rev-vdW-DF2 gives CHCNCH* on Ir(111) a Bader net charge Q_ads of -0.39 e, a ΔWF on adsorption, 1.03 nm² per adsorbate of -0.18 eV and a maximum harmonic vibrational wavenumber of the adsorbate of 3036 1/cm.
r2SCAN+rVV10 predicts that tetragonal (P42/nmc) ZrO2 with Gd on 6.25% of the cation sites and compensating vacancies on 1.56% of the O sites (clamped to the polar phase's (111) plane at +3% biaxial strain, in its own lowest orientation, one quasi-random Zr30Gd2O63 cell) (remark: the tetragonal cell is distorted, and is tetragonal only on average) has an ECN(Gd) of 7.6, an average length of bonds to Gd of 2.361 angstrom, an ECN(Zr) of 6.3, an average length of bonds to Zr of 2.144 angstrom, an ECN(O) of 3.2 and an average length of bonds to O of 2.154 angstrom.
r2SCAN+rVV10 gives the reaction Si-O + HF → Si-F + H-O of one molecule with one Si-O bond in non-crystalline Hf2Si2O5N2 (scission of a representative 1.68 Å Si–O bond, attacked Si attached to 2 O and 2 N, leaving-group O to 1 Si and 2 Hf at 92° and 127° relative to the scissile bond) (remark: barely checked against measurements; a learned potential made the glass; other bonds change too; probably about 0.2 eV too low, to judge by coupled cluster on molecules; the search is unsure in glasses with a metal; the highest of 2 saddles; the attacked bond doesn't fully break; a higher saddle may lie on the way) a barrier height ΔE‡ relative to the infinitely separated molecule and glass of 0.74 eV and an Ea (from the molecule's lowest state next to the bond) of 1.17 eV.
r2SCAN+rVV10 predicts that a free-standing (100) film of 6 cation layers cut from rutile (P42/mnm) TiO2 (2×2 cell, with 3 × (O replaced by NH) on each face per 54 Å² cell) (remark: not checked against measurements; sensitive to the arrangement of H) has an average bond length d_avg of O coordinated to 3 metal atoms at the surface with higher E_vac of 1.97 angstrom and a mean Bader charge qB of oxygen with 3 cation neighbours at the face where the vacuum level is higher of -1.22 e.
PBEsol predicts that P at the (11-22)[1-100] symmetric tilt grain boundary in hcp Ru (one solute atom per 0.95 nm²) (remark: only its sign in r2SCAN was checked against measurements) has an effect of solute on work of separation, per solute atom, Rice-Wang (positive = cohesion-enhancing, negative = embrittling), without solute rearrangement to other surface sites of -2.15 eV.
PBEsol predicts that the band of the scissor of NH2 bonded to Mo and Si (one mode per cell) at the reacting site after the step Mo(CO)6 → Mo(CO)5* + CO on β-Si3N4(0001) with 6.0 NH2/nm² and 6.0 NH/nm² (simulation cell of 1.5 nm²) (remark: not checked against measurements; the product may have lower forms) has an IR band intensity per simulation cell (electric field along the surface normal) of 0.9 km/mol.
DD-PBE0 predicts that H_i in a-In-Ga-Zn-O (In:Ga:Zn = 3:1:2) (averaged across sites, EF at the CBM, relative to half the H2 energy) (remark: a learned potential made the glass; not checked against measurements) has a formation energy of the defect in the +1 charge state of -0.65 eV and a formation energy in charge state -1 (hydride configurations only for charge -1) of 0.90 eV.
r2SCAN predicts that an In atom (neighbours O at 2.08, 2.10, 2.13, 2.14 and 2.25 Å; nearest metal In at 3.24 Å; 2.37 Å from the defect) at an O vacancy (charge +1; the missing O was bonded to 1 In, 2 Ga and 1 Zn; nearest metals Ga at 2.0 Å, In at 2.4 Å, Ga at 2.5 Å, Ga at 2.8 Å and Zn at 2.9 Å) in amorphous InGaZnO4 (remark: a learned potential made the glass; it may ionize in a larger cell; this form is never the stable one in HSE06) has a s-like net spin within the atom's PAW radius of 0.003 electrons, an on-site p spin magnetisation within the PAW radius of 0.004 electrons and a spin-up minus spin-down d occupation in the atom's PAW sphere of 0.004 electrons.
RPBE on rescaled r2SCAN geometries gives an unsupported (100) film with a thickness of 1.16 nm, made of Nb (niobium metal) in Im-3m (7 atomic layers thick, [001] transport direction, T = 300 K) (remark: not checked against measurements) a ballistic conductance per unit width at E − EF = -0.2 eV of 18.5 G₀/nm, a ballistic conductance per unit width at E − EF = -0.1 eV of 19.4 G₀/nm, a ballistic conductance per unit width at E − EF = +0.1 eV of 15.0 G₀/nm and a ballistic conductance per unit width at E − EF = +0.2 eV of 15.2 G₀/nm.
r2SCAN gives the Σ3 (112)[1-10] symmetric tilt grain boundary in rock-salt TiC (remark: not checked against measurements) an ideal fracture energy referenced to plain, relaxed crystal surfaces of 6.77 J/m^2 and a single-crystal cleavage work parallel to the boundary planes of 8.77 J/m^2.
r2SCAN-D4//ωB97X-D3(BJ) gives gaseous Rh(O)H2⁻ (singlet, anion of: dihydridooxorhodium) a singlet–triplet electronic energy gap (ET − ES) of 0.20 eV.
optB88-vdW//rev-vdW-DF2 predicts that the reaction Al(C2H5)(dmap)* → Al(dmap)* + C2H5* on Al-terminated θ-CuAl2(001) (dmap: 1-dimethylamino-2-propoxide) (remark: the same calculation in rev-vdW-DF2 missed its lab check) has a forward barrier Ea,fwd, referenced to the adsorbed reactant of 0.59 eV.
rev-vdW-DF2//r2SCAN+rVV10 predicts that the reaction N-AlCl2* + NH3 → N-AlCl(NH2)* + HCl (co-reactant's ligand exchange; following N-H* + AlCl3 → N-AlCl2* + HCl; the grafted Al is bonded to one N and two NH2 of the surface) on AlN(10-10) fully covered by NH2 on the top Al sites and H on the top N sites, one per site (surface supercell of 0.93 nm²) (remark: not checked against measurements) has a precursor-state adsorption energy before reaction (negative = bound) of -0.45 eV, a reaction energy ΔE, separated reactants → separated products of 1.01 eV, an energy of the adsorbed products relative to the separated reactants, before desorption of -0.11 eV and an E_des of the gaseous product of 1.12 eV.
r2SCAN ΔSCF on r2SCAN+rVV10 geometries gives a Cl atom (bonded to Si of the surface) of reacted SiMe2Cl2 (split into C2H6ClSi (on Si) and Cl (on Si)) on bare Si(100) p(2×2) surface with tilted dimers (adsorbed at a surface density of 0.85 × 10¹⁴ per cm²) (remark: not checked against measurements; other products may be lower) a core-level Cl 2p3/2 binding-energy shift (relative to Cl bonded to Si in gaseous SiMe2Cl2) of -1.71 eV, an initial-state part of the Cl 2p3/2 shift (relative to Cl bonded to Si in gaseous SiMe2Cl2) of 0.44 eV and a final-state (screening) part of the Cl 2p3/2 shift (relative to Cl bonded to Si in gaseous SiMe2Cl2) of -2.15 eV.
ωB97M(2)//PBE0-D3(BJ) gives the gas-phase reaction NiF → Ni + F (remark: a ground state's spin is unsure; the program warned about an electronic state) a bond dissociation energy at 298 K (as an enthalpy) of 447.6 kJ mol⁻¹.
r2SCAN molecular dynamics predicts that one impact of a neutral 25 eV H atom on fluorinated monoclinic HfO2(-111) surface with 18.3 F atoms per nm² (incident along the normal, aimed at a point 0.1 Å from the highest Hf atom, on a line that passes 0.54 Å from F 1.8 Å above the top and 0.10 Å from Hf at the top, slab at 0 K, depths below the host's highest atom, negative above it) (remark: one trajectory, not a mean) has a projectile depth position (t = 5.9 fs) of -1.08 angstrom, a projectile depth position (t = 6.9 fs) of -0.74 angstrom, a projectile depth position (t = 7.9 fs) of -0.49 angstrom, a projectile depth position (t = 9 fs) of -0.81 angstrom, a projectile depth position (t = 11.9 fs) of -2.01 angstrom and a projectile depth position (t = 13.9 fs) of -2.82 angstrom.
transition-state theory on r2SCAN+rVV10 predicts that MoO2Cl2 adsorbed on a full inhibitor layer of butylphosphonic acid (bound by BuPO3H2 + OH* → PC4H10O3* + H2O; 3.4 per nm²), less one molecule per cell, on amorphous MoO3 with an OH density of 4.1 nm⁻², as a model of native Mo oxide (supercell area 1.46 nm², p_gas = 10 Pa) (remark: not checked against measurements; one patch of a glass that a learned potential made; the reference layer relaxed to a lower form; with estimated vibrations) has a log10(equilibrium coverage) of the molecularly adsorbed species at 400 °C, as a fraction of sites and with reactions neglected of -9.1.
ωB97M-V with measured sublimation enthalpies and rev-vdW-DF2's formation energy of the solid gives the reaction Ir(acac)3(g) + Al(C2H5)3(g) → IrAl(s) + 3 CH2CCHCCH(g) + 3 C2H4(g) + 6 H2O(g) (acac: acetylacetonate) (remark: this method missed its lab check) an enthalpy change of the reaction at 298 K of 10.65 eV.
LAK on r2SCAN geometries gives an O vacancy holding two H (charge +1; as one H on metal and a hydroxyl; the missing O was bonded to 2 Ga and 2 Zn; nearest metals Zn at 1.7 Å, Ga at 1.9 Å, Ga at 2.3 Å, Zn at 2.5 Å and Ga at 3.4 Å) in amorphous In-Ga-Zn-O (In:Ga:Zn = 1:3:2) (remark: not checked against measurements; a learned potential made the glass; it may ionize in a larger cell; this form is never the stable one in HSE06) a root-mean-square width of the entire electron spin resonance spectrum arising from indium, gallium and hydrogen hyperfine interactions of 60.6 mT, a standard deviation of the full EPR spectrum due to In, Ga and H hyperfine splittings excluding the largest-contributing nucleus of 32.5 mT and a spin participation ratio (as a fraction of a cell of about 170 atoms) of 0.055.
scalar-relativistic r2SCAN gives the Zn–Pb pair (neutral atoms, isolated) (pair potential normalized to the Coulomb repulsion of the bare nuclei, lowest electronic state obtained) (remark: not checked against measurements) a Coulomb screening function at an internuclear distance of 0.35 Å of 0.0847, a Coulomb screening function at an internuclear distance of 0.4 Å of 0.0665, a Coulomb screening function at an internuclear distance of 0.45 Å of 0.0530, a Coulomb screening function at an internuclear distance of 0.5 Å of 0.0422, a Coulomb screening function at an internuclear distance of 0.6 Å of 0.0267 and a Coulomb screening function at an internuclear distance of 0.7 Å of 0.0175.
HSE06-D3//r2SCAN+rVV10 predicts that HfF4 adsorbed on amorphous SiO2 with 2.1 OSiMe3 and 2.1 OH per nm² (coverage 0.69 per nm², intact) (remark: not checked against measurements; distant slab atoms move, so it may depend on the cell's size; one small patch, and a learned potential made the glass; the surface is metastable, as it has a lower form) has an adsorption energy (negative if bound) of -1.38 eV.
HSE06 predicts that Li hopping between interstitial positions in zinc-blende Si0.5Ge0.5 (an ordered alloy, path: the lowest for long-range travel, charge +1) (remark: a rival form or path lies close; not checked against measurements) has a lowest principal value of the migration dipole tensor, P_saddle − ⟨P_ground⟩ with the ground state averaged over its orientations (positive when it dilates the lattice) of -0.5 eV, an intermediate principal component of the activation elastic dipole, saddle point minus orientation-averaged ground state (positive if it expands the crystal) of 2.5 eV and a max. principal value of the migration dipole tensor, transition state minus orientational average of the ground state (> 0 for expansion) of 2.5 eV.
r2SCAN predicts that an In atom (with a share of the trapped electrons; neighbours O at 2.10, 2.15, 2.18 and 2.33 Å; nearest metal In at 3.04 Å; 5.82 Å from the defect) at interstitial H (charge -1; as a hydroxyl; nearest metals Ga at 2.4 Å, In at 2.6 Å, In at 2.7 Å, In at 2.8 Å and In at 3.2 Å) in amorphous In-Ga-Zn-O (In:Ga:Zn = 4:1:1) (remark: not checked against measurements; a learned potential made the glass; metals trap two of the electrons, and in HSE06 such forms are almost never as stable as charge +1; includes a lasting rearrangement of the glass; without the cell's charged background, about 0.2 eV higher per unit of positive charge; with the core hole its sign may differ) has an initial-state In 1s binding energy relative to the average for indium in the defect-free film of 0.10 eV and an initial-state In 1s core-level shift (CLS) from the same atom's binding energy in the pristine structure of 0.01 eV.
harmonic transition-state theory on RPBE//rev-vdW-DF2 gives the reaction Mo((CH3)3CN)2(N(CH3)2)* → Mo((CH3)3CN)(N(CH3)2)* + (CH3)3CN* on Mo(110) (remark: the saddle has no imaginary mode on a rigid slab) a lg(k_fwd/s⁻¹) at 200 °C of 8.3, a lg(k_fwd/s⁻¹) at 300 °C of 9.1, a lg(k_fwd/s⁻¹) at 400 °C of 9.7 and a base-10 logarithm of the per-site reverse rate constant in s⁻¹ at 300 °C and unit coverages of -3.8.